First-principles data

Crystal & Space group & Method & Mean distance from the Rb site to its 6 nearest neighbours [Å] \\
\hline
InTl2Rb3O6 & C2/m & DFT-r2SCAN & 2.848 \\
CdRbCs2F6 & C2/m & DFT-PBEsol & 2.638 \\
InTlRb2Br4 & P2/m & DFT-r2SCAN & 3.436 \\